Computed values

* LaNiRuGe2 in I-4m2, (100) surface, 6.1 Å film: r2SCAN WF 3.68 eV
* Co2Sc2Si(100) slab in Immm, 5.6 Å film: HISS WF 3.65 eV
* AgRuZrSc(110) slab in P4mm, 6.7 Å film: r2SCAN+D3(BJ) WF 3.93 eV
* Cr3V(010) slab in Cmcm, 8.0 Å film: PBEsol WF 4.86 eV
* OsNaOCl4 in C2/m, two-dimensional structure, 2 layers: rev-vdW-DF2 WF 7.03 eV
* L21 GaNi2V(110) slab, 8.1 Å film: LDA WF 4.84 eV
* Cu2Mg(10-10) slab in P6_3/mmc, 12.8 Å film: HISS WF 3.73 eV
* Cu2Ag7(100) slab in C2/m, 4.3 Å film: LDA WF 4.88 eV
* Hf4Sb2AsP, thin film exposing the (11-20) face, about 8 Å thick, with B for the outermost P: vdW-DF3-opt2 WF 4.40 eV
* Al2Y6C, thin film exposing the (111) face, about 11 Å thick (on the ordered crystal's own axes), with Sn for the outermost Al: LDA WF 3.77 eV
* Cu2CaGe(10-10) slab in P6_3/mmc, 10.7 Å film: HSEsol WF 3.31 eV
* PdY2Ge(110) slab in Amm2, 11.5 Å film: rMS-RPBEl WF 3.48 eV
* TlSr, thin film exposing the (110) face, about 8 Å thick: MS1 WF 3.20 eV
* AlTaY(100) slab in P4/nmm, 6.1 Å film: optB86b-vdW WF 3.61 eV
* Y5SiSe5(100) slab in C2/m, 18.2 Å film: HSE06 WF 3.22 eV
* In3AuZr4(110) slab in P4/mmm, 6.6 Å film: HSE06 WF 3.90 eV